Simulation summary

| Formula | Space group | Case | Method | Remark | Ionisation energy [eV] |
|---|---|---|---|---|---|
| α-NaFeO2-type SrHfN2 | R-3m | (10-14) surface | DFT (r2SCAN) | - | 2.93 |
| trigonal Sr5Bi2Te2S6(0001) slab | P-3m1, #164 | - | r²SCAN+rVV10 | - | 5.90 |
| cubic copper magnesium scandium oxide CuMg7Sc16O32(100) slab | P-43m, #215 | - | DFT (r2SCAN) | - | 5.33 |
| CdGa4Sb4Te | R3m | (11-20) surface | r²SCAN+rVV10 | - | 4.86 |
| rhombohedral GaGeTe(0001) slab | R-3m, #166 | - | r²SCAN+D4 | - | 5.17 |
| ZnBe2Te3 | Cc | (010) surface | DFT (r2SCAN) | - | 5.44 |
| rhombohedral magnesium zirconium oxide MgZrO3(11-20) slab | R3c, #161 | - | DFT (r2SCAN) | - | 6.87 |
| orthorhombic strontium cadmium oxide SrCd3O4(201) slab | Cmmm, #65 | - | DFT (r2SCAN) | - | 4.53 |
| monoclinic lanthanum copper sulfide LaCuS2(11-1) slab | P2_1/c, #14 | - | DFT (r2SCAN) | - | 4.89 |
| rhombohedral radium indium oxide Ra3In4O9(01-12) slab | R-3m, #166 | - | DFT (r2SCAN) | - | 4.04 |
| orthorhombic calcium indium oxide Ca2In2O5(001) slab | Pnma, #62 | - | DFT (r2SCAN) | - | 5.60 |
| orthorhombic TiO(SO4) | Pnma, #62 | (100) slab | r²SCAN+rVV10 | - | 8.75 |
| rhombohedral silver gold sulfide AgAu3S2(01-12) slab | R-3m, #166 | - | DFT (r2SCAN) | - | 5.94 |
| Bi6O8S | R-3 | (0001) surface | DFT (r2SCAN) | - | 5.49 |
| trigonal barium zirconium ruthenium oxide Ba24Zr5RuO36(11-20) slab | P-3, #147 | - | DFT (r2SCAN) | - | 2.24 |
| BaTa2V2O11 | R-3m | (0001) surface | r²SCAN+U | - | 5.61 |
| hexagonal potassium sodium aluminum antimonide K6Na3AlSb4(10-12) slab | P6_3/mmc, #194 | - | r²SCAN+rVV10 | - | 2.81 |
| Zn2Ga2O5 | R3m | (11-20) surface | DFT (r2SCAN) | - | 6.35 |
| Ruddlesden-Popper Sr2ZrO4(001) slab | I4/mmm, #139 | - | DFT (r2SCAN) | - | 4.44 |
| TlBrF | P4/mbm | (111) surface | r²SCAN+rVV10 | - | 7.09 |
| β-Al2TiO5(011) slab | Cmcm, #63 | - | DFT (r2SCAN) | - | 7.19 |
| ziesite (Cu2V2O7) | - | (011) slab | DFT (r2SCAN) | - | 7.70 |
| orthorhombic mercury cadmium selenide Hg3CdSe4(110) slab | Pmn2_1, #31 | - | r²SCAN+rVV10 | - | 5.65 |
| orthorhombic ScSbO4(110) slab | Pbcn, #60 | - | r²SCAN+rVV10 | - | 7.62 |
| monoclinic KBiP2S6(10-1) slab | P2_1, #4 | - | DFT (r2SCAN) | - | 6.08 |
| triclinic ScPS4(001) slab | P-1, #2 | - | r²SCAN+rVV10 | - | 6.71 |
| orthorhombic Cs-Tl-Bi compound Cs3TlBi2(010) slab | Ibam, #72 | - | r²SCAN+rVV10 | - | 2.55 |
| monoclinic Sm(IO3)3(100) slab | P2_1/c, #14 | - | DFT (r2SCAN) | 4f levels left out | 7.48 |
| tetragonal gallium telluride Ga2Te5(110) slab | I4/m, #87 | - | r²SCAN+rVV10 | - | 5.18 |
| orthorhombic KTeF5(010) slab | Pbcm, #57 | - | r²SCAN+rVV10 | - | 7.87 |
| monoclinic LaSbS3(001) slab | P2_1/c, #14 | - | DFT (r2SCAN) | - | 5.89 |
| tetragonal calcium samarium aluminum oxide CaSmAlO4(110) slab | I4mm, #107 | - | DFT (r2SCAN) | 4f levels left out | 6.19 |